Formula; Space group; System; Functional; Remark; Result
the aqueous cleavage of the Ge-Si bond of Ge(GeH3)(SiH3)(OH)-SiH3 (a cluster model of SiGe) by water; -; 3 further explicit waters, in pure water, direct path with no adduct; LC-ωPBE-D3(BJ)/SMD//B3LYP-D4; this method missed its lab check; "G(reactant complex) − G(separated reactants) at 25 °C 13.0 kJ/mol; Gibbs energy at 25 °C of the activated complex (forming Ge···O, breaking Ge···Si, transfer of H) minus that of the isolated reactants 175.9 kJ/mol; relative Gibbs energy of the post-reaction complex (25 °C, separated reactants as zero) 5.1 kJ/mol"
freestanding corundum-type Al2O3 (α phase, R-3c) nanosheet with (10-10) faces and a thickness of 8 cation layers; -; indexed on a 4.8 × 4.8 × 13.0 Å cell, 2×1 cell, bare, doped with 1 Y for Al per 123 Å² cell, dopants in the outermost cation layer; LDA on r²SCAN+rVV10 geometries; not checked against measurements; "solution energy (taking up bixbyite Y2O3 and giving off corundum) -0.481 eV per Y; doping-induced change in the vacuum level difference (dopant-side surface minus opposite surface) -0.44 eV"
non-crystalline Si3N4 with 4.3 surface NH2 and 4.3 surface NH per square nanometer; -; reaction N-H* + Si2Cl6 → N-Si(SiCl3)Cl2* + HCl, surface cell area 1.16 nm²; optB88-vdW//r²SCAN+rVV10; "r2SCAN+rVV10 missed its lab check on barriers; its edge-sharing tetrahedra may be unusually reactive; one patch of a glass that a learned potential made; the slab has a lower form"; transition-state energy relative to the separated reactants -0.63 eV
LiPdIn2; Fm-3m; (111) top surface, current along [10-1], single crystal with fully diffuse surfaces; r²SCAN + a Boltzmann size-effect model; "not checked against measurements; its bulk resistivity comes from a calculation that missed its lab check"; "electrical resistivity at T = 295 K for a square cross-section interconnect line with 5 nm width 36.6 μΩ·cm; electrical resistivity at T = 295 K for a square cross-section interconnect line with 10 nm width 22.9 μΩ·cm; electrical resistivity at T = 295 K for a square cross-section interconnect line with 20 nm width 16.0 μΩ·cm"
rhombohedral moly disulfide; -; germanium replacing molybdenum, atoms exchanged with reservoirs of the pure elements; rev-vdW-DF2 with HSE06 band edges; not checked against measurements; "ΔHf (EF = E_VBM + Eg/2) 4.80 eV; q minimizing the formation energy E_f(q) at EF = Eg/2 above the VBM -1 e"
wurtzite-type GaN substituted with zinc on 18.8% of the cation sites and compensating nitrogen vacancies on 6.25% of the nitrogen sites; -; unstressed, disorder represented by a single Ga39Zn9N45 quasirandom cell; DFT-HSE06; not checked against measurements; "ε⊥^S (static, E ⊥ c) 9.06; static dielectric constant parallel to c at constant strain, ε∥^S 10.38"
a-HfO2 (6.7 OH/nm²); -; reaction O-H* + Ru(C6H6)(chd) → O-Ru(chd)(C6H6·H)* (Ru(C6H6)(chd) = (benzene)(1,3-cyclohexadiene)ruthenium), surface cell area 1.19 nm²; ωB97M-V//r²SCAN+rVV10; "r2SCAN+rVV10 missed its lab check on barriers; a lower path may exist; one patch of a glass that a learned potential made"; "activation energy Ea referenced to the adsorbed state 2.48 eV; transition-state energy relative to the separated reactants 1.09 eV"
amorphous InGaZnO4; -; "O atom (bonded to 1 In, 1 Ga and 1 Zn; 2.69 Å from the defect) at interstitial H (charge -1; as a hydroxyl; nearest metals Zn at 2.4 Å, Zn at 2.5 Å, Ga at 2.5 Å, Ga at 2.5 Å and In at 2.8 Å)"; HSE06 on r²SCAN geometries; "such values missed their lab check; a learned potential made the glass; metals trap two of the electrons, and in HSE06 such forms are almost never as stable as charge +1"; NQCC C_Q for ¹⁷O 5.64 MHz
In-Zn-O in the amorphous phase (In:Zn at. ratio 1:5); -; "In atom (neighbours O at 2.04, 2.08, 2.12, 2.13 and 2.20 Å; nearest metal Zn at 2.86 Å), non-defective cell, melt-quench realization 2"; DFT-r2SCAN; "not checked against measurements; a learned potential made the glass"; initial-state In 1s core-level binding energy shift relative to the In average in the defect-free film -0.56 eV
HF on unterminated 4H-SiC(11-20); -; coverage 0.93 per nm², reacted: split into F (on Si) and H (on C), 1 F-H bond opened; r²SCAN+rVV10; -; "Bader net charge of the original adsorbate -0.84 e; shift in the local vacuum level above the surface upon adsorption 0.04 eV"
the aqueous cleavage of the Si-H bond of SiH(SiH3)2-H (a cluster model of silicon) by H3PO4; -; 3 further explicit waters, etchant at 1 mol/L, direct path with no adduct; r²SCAN-D4/SMD//B3LYP-D4; "this method missed its lab check; the change with temperature is unreliable"; "log10 of the per-bond transition state theory rate in s⁻¹ at 80 °C in 1 M etchant -3.4; log10 of the per-bond transition state theory rate in s⁻¹ at 160 °C in 1 M etchant -2.1"
N occupying the oxygen site in amorphous 1:4:1 In-Ga-Zn oxide; -; at an O site with original bond lengths of 1.85, 1.90 and 2.13 Å (Ga–O) and 2.20 Å (Zn–O); DD-PBE0; "a learned potential made the glass; not checked against measurements, and a related check on crystals missed; a single hole may be bound too weakly; one site in one model; includes a lasting rearrangement of the glass"; U_eff -0.44 eV
polar orthorhombic (space group No. 29) Hf0.5Zr0.5O2 with Si on 6.25% of cation sites and uncompensated V_O on 1.56% of the O sublattice; -; unstressed, disorder represented by a single Hf15Zr15Si2O63 quasirandom cell; r²SCAN+rVV10; -; "effective coordination number of Si 4.4; mean interatomic distance from Si to its bonded neighbors 1.747 Å; effective coordination number of Hf 6.4; mean interatomic distance from Hf to its bonded neighbors 2.116 Å; effective coordination number of Zr 6.4; mean interatomic distance from Zr to its bonded neighbors 2.136 Å"
In-Zn-O in the amorphous phase (In:Zn at. ratio 5:1); -; "In atom (neighbours O at 2.09, 2.14, 2.14, 2.14 and 2.15 Å; nearest metal In at 3.13 Å; 5.09 Å from the defect) at an O vacancy (charge +1; the missing O was bonded to 3 In; nearest metals In at 1.9 Å, In at 2.0 Å, In at 2.1 Å, In at 3.5 Å and In at 3.8 Å)"; DFT-r2SCAN; "a learned potential made the glass; it may ionize in a larger cell; this form is never the stable one in HSE06"; "integrated s spin density within the atom's PAW sphere 0.005 electrons; α minus β p-electron population in the atom's PAW sphere 0.001 electrons; atomic d spin population ρd within the PAW radius 0.000 electrons"
gaseous Ti(OMe)3(SMe); -; name: (methanethiolato)trimethoxotitanium; ωB97X-D3(BJ); -; "Hirshfeld charge on Ti 0.56 e; lowest Hirshfeld charge on a single methoxo ligand -0.14 e; highest sum of Hirshfeld atomic charges within one methoxide ligand -0.12 e; Hirshfeld charge on the methanethiolato ligand -0.15 e"
elementary step Al(Me-AMD)Cl* → AlCl* + Me-AMD* over the Al–Rh-terminated (110) surface of RhAl; -; Me-amd: N,N'-dimethylacetamidinate; rev-vdW-DF2; this method puts whole depositions too far uphill; reaction energy for separately adsorbed reactants and products 0.24 eV
near-interface N dangling bond back-bonded to two Si for Si3N4 on Si(001); -; 4.3 Å into the amorphous Si3N4 from interface 2, total charge 0, reaction: N• + H2 → N-H + H; r²SCAN + transition-state theory with a kT/h prefactor; "one path at one site in one model; not checked against measurements"; "log10 of the backward rate constant in s⁻¹, including ZPE correction, at 125 °C 7.5; log10 of the backward rate constant in s⁻¹, including ZPE correction, at 400 °C 9.9"
amorphous oxide with a metal composition of In:Ga:Zn = 2:1:1; -; "O atom (bonded to 1 In, 1 Ga and 1 Zn; 3.32 Å from the defect) at interstitial H (charge -1; as H on metal; nearest metals Zn at 1.7 Å, In at 2.0 Å, Ga at 2.7 Å, In at 3.2 Å and In at 3.3 Å)"; DFT-r2SCAN; "not checked against measurements; a learned potential made the glass; usually not the lowest form at this charge; without the cell's charged background, about 0.2 eV higher per unit of positive charge; with the core hole its sign may differ"; "initial-state O 1s core-level binding energy shift relative to the O average in the defect-free film -0.32 eV; initial-state chemical shift of the O 1s XPS binding energy from the same atom's defect-free value -0.04 eV"
Pt/a-HfO2/Pt junction with (111)-oriented electrodes; -; "Pt atom (bonded to 9 Pt at 2.67 to 2.92 Å and 1 Hf at 3.44 Å; in the electrode's outer plane) in a stack"; PBEsol ΔSCF on r²SCAN geometries; "atoms' shifts narrowly missed their lab check; one small model of the interface; the stack has a lower, rebuilt form"; "Pt 4f core-level shift (CLS) with respect to the mean line inside the electrode -0.19 eV; ΔEB(Pt 4f, initial state) relative to the electrode interior mean -0.34 eV; final-state (screening) contribution to the Pt 4f binding-energy shift, referenced to the electrode-interior average 0.15 eV"
Tl-substituted β-Ga2O3 (C2/m, Tl on Ga sites, Tl/(Tl+Ga) = 4.17 at.%, 1.6×10²¹ cm⁻³); -; periodic array of neutral dopants, site beside 6 O, at the undoped r2SCAN lattice, site symmetry m; DFT-r2SCAN; not checked against measurements; "lattice strain along a if the cell were freed 0.661 %; lattice strain along b if the cell were freed 0.849 %; lattice strain normal to a and b if the cell were freed 0.392 %; lattice strain Δa/a0 normalised by the number of dopant atoms per unit volume 4.00 Å^3; calculated lattice-strain contribution to the doping-induced band gap change -0.149 eV"
Si-O bond breaking by H2O in the water-solvated Si(OSiH3)3-OSiH3 cluster model of SiO2; -; microsolvated by 3 additional waters, in pure water, associative channel; ωB97M-V/SMD//B3LYP-D4; this method missed its lab check; "gas-phase electronic energy term in the Gibbs free energy barrier ΔG‡ at 25 °C 26.9 kJ/mol; contribution of implicit solvation to the free energy of activation at 25 °C -14.0 kJ/mol; ZPE correction to the activation free energy at 25 °C 14.7 kJ/mol; thermal enthalpy correction to ΔG‡ (excluding ZPE) at 25 °C -7.3 kJ/mol; −TΔS contribution to ΔG‡ at 25 °C 68.6 kJ/mol"
4H-SiC (P63mc) with a substitutional Bi concentration of 3.0×10²¹/cm³ (6.25% of C lattice sites); -; periodic supercell, dopant charge state q = 0, h site next to 4 Si, undoped r2SCAN cell parameters, site point group 3m, SOC not included; HSE06 on r²SCAN geometries; "not checked against measurements; another form is close in energy, and other methods may prefer it; the conduction band edge is ill-defined"; "shift on doping of the fourth-lowest level into which the conduction band edge splits (minority spin) 0.154 eV; spectral weight of the fourth-lowest level into which the conduction band edge splits (minority spin) 17 %; shift on doping of the fifth-lowest level into which the conduction band edge splits (minority spin) 0.362 eV; spectral weight of the fifth-lowest level into which the conduction band edge splits (minority spin) 34 %"
a-SiO2 (4.1 OH/nm²); -; "reaction [C4H11O2Si]* + Ru(tmm)(CO)3 → [C4H11O2Si]Ru(tmm)(CO)2* + CO (Ru(tmm)(CO)3 = tricarbonyl(trimethylenemethane)ruthenium) at a full inhibitor layer of butyltrihydroxysilane (bound by Si(nBu)(OH)3 + H* → SiC4H11O2* + H2O; 2.8 per nm²), supercell area 1.45 nm², p_gas = 10 Pa"; transition-state theory on HSE06-D3(BJ)//r²SCAN+rVV10; "not checked against measurements; an unconfirmed saddle; one patch of a glass that a learned potential made; the separated products may be too high; the slab has a lower form; with estimated vibrations"; "log10 of the site-normalised net rate (s⁻¹) at 150 °C, parallel reactions not considered -14.7; log10 of the site-normalised net rate (s⁻¹) at 250 °C, parallel reactions not considered -12.2; log10 of the site-normalised net rate (s⁻¹) at 350 °C, parallel reactions not considered -10.5"
protolysis reaction WCl6(g) + (CH3)2NNH2(g) → W(CH3N(CH3)NH)Cl5(g) + HCl(g); -; -; r²SCAN-D4//ωB97X-D3(BJ); the same calculation in ωB97M-V missed its lab check on activation energies; enthalpic barrier at 298 K from infinitely separated reactants along the singlet reaction path 66.6 kJ/mol